DFT results

| compound | symmetry | functional | computed Eg [eV] |
|---|---|---|---|
| orthorhombic MnSr2O3 | Pca2_1, No. 29 | HSE06 | 2.50 |
| rhombohedral Al2Be9SiC7 | R3m, No. 160 | HSE06 | 1.14 |